DFT results

Calculations on CdSnZn2Te4 (I-4) with vdW-DF-cx yield a volume of 34.4 Å³ per atom.
Calculations on KNa2Au3SbAs (R3m) with PET-OMat-S+D3(BJ) (machine-learned potential) yield a volume of 24.2 Å³ per atom.
Calculations on Sc2MgSi2 (P4/mbm) with MACE-MPA-0 (machine-learned potential) yield a shear modulus (Hill average) of 68.23 GPa, a Young's modulus (Hill average) of 164.2 GPa, an elastic constant C11 of 172.3 GPa, an elastic constant C12 of 51.90 GPa, an elastic constant C13 of 56.69 GPa and an elastic constant C33 of 155.5 GPa.
Calculations on Sc2YGaN4 (R3m) with PET-OMat-S (machine-learned potential) yield an elastic constant C44 of 67.31 GPa, a Poisson's ratio (Hill average) of 0.319, a longitudinal speed of sound in a polycrystal of 7.209 km/s, a transverse speed of sound in a polycrystal of 3.714 km/s and an elastic Debye temperature of 542.8 K.
With r2SCAN+D3(BJ), we obtain for γ-InSe (under uniaxial strain of -3% in the [1-100] direction) a lowest optical phonon at the zone centre (negative if imaginary) of 39.55 cm⁻¹.
With r2SCAN meta-GGA, we obtain for BaB2ZrO6 (R-3) (remark: without LO-TO splitting) a highest zone-center phonon of 1254 cm⁻¹.
Calculations on ordered InP0.5As0.5 (P21/m) with DFT (PBEsol) yield a bulk modulus of 55 GPa.
With MS1, we obtain for WTe2 (R3m) a calculated band gap of 1.02 eV. As measured, WTe2 (1T', 6-layer polytype) has a band gap of 0.06 eV (quantum spin Hall monolayer on bilayer graphene/6H-SiC, ARPES).
With DFT (PBEsol), we obtain for Cs3Au3P2 (R-3m) a lowest optical phonon at the zone centre (negative if imaginary) of 34.76 cm⁻¹.
Calculations on ordered Cd0.25Zn0.75S (R3m) (under an applied pressure of 3 GPa) with DFT (PBEsol) yield a lowest optical phonon at the zone centre (negative if imaginary) of 37.33 cm⁻¹, a mean electronic relative permittivity of 6.162, a long-wavelength refractive index (mean over directions) of 2.482 and a birefringence (extraordinary less ordinary index) of 0.049.
With DFT (PBEsol), we obtain for BeZn2HgTe4 (P-42m) (remark: without LO-TO splitting) a highest zone-center phonon of 422 cm⁻¹.
Calculations on Ti2Au (I4/mmm) with HISS yield a calculated band gap of 0.00 eV.